First-principles data

Calculations on PdPt3Si4 in I4mm, tetragonal with MACE-MPA-0 (machine-learned potential) yield a heat of formation of -0.59 eV/atom. Calculations on Pd4Ag5Sn3 in P3m1 with DFT-PBE (remark: doubtful: it includes the strain energy of another functional's geometry) yield a heat of formation of -0.18 eV/atom. With SevenNet-0 (machine-learned potential), we obtain for In8WSSe6 in P3m1, trigonal (remark: doubtful: it includes the strain energy of another functional's geometry) a heat of formation of -0.20 eV/atom. With PET-MAD-S 1.6 (machine-learned potential), we obtain for AgIn2 in C2/m, monoclinic (remark: doubtful) a heat of formation of 0.01 eV/atom.